Calculated properties

DFT-PBE gives YScInN3 (P3m1) an ε_∞ (isotropic average) of 9.205 and a n_∞ (orientational average) of 3.034. DFT-PBE gives RuIr3O8 (R-3) (-2.4% biaxial strain in the (0001) plane, other dimensions held) a strain energy of 26.86 meV atom⁻¹ and a half-trace of the in-plane stress tensor (compression negative) of -18.81 GPa. DFT-PBE predicts that Al8P5As3 (Pm) (on the lattice of Ga8P5As3) has a ⟨d_NN⟩ of 2.402 Å and an Al-site bond length averaged over the 4 nearest neighbours of 2.422 Å. PET-MAD-S 1.6 (machine-learned potential) gives CaHgF3 (R3c, no. 161) a lowest optical-branch frequency at the BZ center (negative for an imaginary mode) of -155.9 cm^-1.